First-principles data

Task: estimate the r²SCAN result for Mg<sub>5</sub>AuIn<sub>2</sub> (Pbam).
Answer: imaginary part of the interband dielectric function at 0.5 eV 157, imaginary part of the interband dielectric function at 0.75 eV 86, imaginary part of the interband dielectric function at 1 eV 57, imaginary part of the interband dielectric function at 1.25 eV 46, imaginary part of the interband dielectric function at 1.5 eV 36 and imaginary part of the interband dielectric function at 2 eV 20